Pb2ZrTiO6 in Pm, neutral H interstitial, 30-atom cell, from the pure elements
functional: PBEsol
remark: doubtful
formation energy: 1.04 eV

SrNbO3 in C2/m
functional: PBEsol
DOS within ~0.4 eV of E_F: 0.240 states/eV per atom